Calculated properties

HSE03 run on SrH2PbO2Br2 (space group Cm, no. 8) finished: mean electron effective mass = 0.59 electron masses
DFT-r2SCAN run on ZnScInSSe3 (space group P1, no. 1) finished: mean electron effective mass = 0.82 electron masses